Ni20Zn3B6 (space group Fm-3m), (111) surface, no spin / r2SCAN / γ$_{surf}$ 2.24 J/m^2
GdGa18B5N24 (space group P1), (012) surface / r2SCAN / γ$_{surf}$ 1.50 J/m^2
Mo2Ni21B7 (space group Fm-3m), (100) surface / r2SCAN / γ$_{surf}$ 2.52 J/m^2
In$_2$ZnGeN$_4$ (102) surface (space group I$\bar{4}$2m) / r2SCAN / γ$_{surf}$ 1.67 J/m^2
HfZrN2IBr (space group Pm), (001) surface / r2SCAN / γ$_{surf}$ 0.02 J/m^2
YZr$_{11}$N$_{16}$ (yttrium zirconium nitride) (space group Pm), (10$\bar{1}$) face / r2SCAN / γ$_{surf}$ 1.75 J/m^2
Cd$_2$ZnBeTe$_4$ (cadmium zinc beryllium telluride) (space group Pc), (100) face / PBEsol / γ$_{surf}$ 0.28 J/m^2
Ta35WN18 (space group Cm), (20-1) surface / PBEsol / γ$_{surf}$ 2.89 J/m^2